compound & space group & method & remark & result \\
\hline
Sr$_5$Fe$_4$MoO$_{15}$ & C2/m, monoclinic & r²SCAN+U shifted to the HSE06 gap & - & computed optical absorption onset relative to E$_g$ 0.12 eV; threshold energy for direct absorption of 10 per micrometer 0.93 eV; coefficient of direct absorption for 589 nm light 17 per μm; limiting efficiency of a 0.5-micrometre-thick solar cell based on the direct absorption spectrum 18.6 % \\
La$_2$ScAu$_3$Ga$_4$ & P-4m2, tetragonal & r2SCAN & - & interband part of Im ε(ω) at a photon energy of 3 eV 11; interband part of Im ε(ω) at a photon energy of 5 eV 7.8 \\
Nb$_3$RhIr$_2$ & P4/mmm, tetragonal & r2SCAN & - & interband part of Im ε(ω) at a photon energy of 0.5 eV 50; interband part of Im ε(ω) at a photon energy of 0.75 eV 29; interband part of Im ε(ω) at a photon energy of 1 eV 19; interband part of Im ε(ω) at a photon energy of 1.25 eV 11; interband part of Im ε(ω) at a photon energy of 1.5 eV 12; interband part of Im ε(ω) at a photon energy of 2 eV 29 \\
double perovskite tricalcium tungstate & - & r2SCAN & - & energy spacing of the two uppermost valence bands 0.00 eV \\
Sc$_3$TaNb$_2$C$_6$ & C2/m, monoclinic & r2SCAN & - & computed band gap with SOC 0.00 eV \\
Ni6GaAs & P4/mmm & r2SCAN & - & interband part of Im ε(ω) at a photon energy of 0.5 eV 37; interband part of Im ε(ω) at a photon energy of 0.75 eV 49; interband part of Im ε(ω) at a photon energy of 1 eV 67; interband part of Im ε(ω) at a photon energy of 1.25 eV 69; interband part of Im ε(ω) at a photon energy of 1.5 eV 60; interband part of Im ε(ω) at a photon energy of 2 eV 27 \\
Sr$_2$CaAg$_6$ & P6/mmm, hexagonal & r2SCAN & - & volume-normalized absorption cross section of a small nanosphere in water (400–700 nm) 30 μm²/μm³; volume-normalized absorption cross section of a small nanosphere in water (700–1350 nm) 8.5 μm²/μm³ \\
PbLuCuSeS2 & Cmcm & r2SCAN & - & electron occupation of the 6s subshell per lead atom 2.0; centre of gravity of the occupied Pb 6s states with respect to the top of the valence band -7.70 eV; electron occupation of the 6p subshell per lead atom 1.4; electron occupation of the 5d subshell per lutetium atom 2.0; electron occupation of the 4f subshell per lutetium atom 14; centre of gravity of the occupied Lu 4f states with respect to the top of the valence band -4.74 eV \\
CoPtSn4 & P4/mmm & r2SCAN & - & compression modulus 106 GPa \\
KErIn$_2$Br$_6$ & R3, rhombohedral & r²SCAN+rVV10 & 4f levels left out & energy above the ground-state hull 43 meV/atom; theoretical density 4.31 g/cm^3 \\
YFeCoB2 & I-4m2 & r2SCAN & - & yttrium 4d density of states at the Fermi energy per eV per yttrium atom 0.19; iron 3d density of states at the Fermi energy per eV per iron atom 0.44; cobalt 3d density of states at the Fermi energy per eV per cobalt atom 0.27; boron 2p density of states at the Fermi energy per eV per boron atom 0.083 \\
diamond-cubic Ge & Fd-3m & r²SCAN with spin–orbit coupling & - & SO split-off energy 0.29 eV; spin splitting ΔE$_{VB}$ 0.00 meV; valence-band spin-splitting constant 0.00 eV Å; conduction-band spin splitting Δ$_c$ 0.00 meV; spin-splitting strength α in the conduction band 0.00 eV Å \\
Mg$_6$Pt$_5$Au & Cmmm, orthorhombic & r2SCAN & - & computed band gap with SOC 0.00 eV \\
TlAgPuCl$_5$ & C2/c, monoclinic & r²SCAN+rVV10 & - & absolute local spin moment on Pu including SOC 4.54 μB; net spin moment μ$_S$ from a spin-orbit calculation 4.86 μB per formula unit \\
Bi & Cmcm & r²SCAN+rVV10 & - & average net Bader charge per Bi atom 0.00 e \\
Li$_2$Sn$_2$S$_3$ & C2/m, monoclinic & r2SCAN & - & energy above the ground-state hull 39 meV/atom; cohesive energy (E$_{coh}$) 3.54 eV/atom; theoretical density 3.76 g/cm^3; energy of formation including the spin-orbit interaction -0.881 eV/atom \\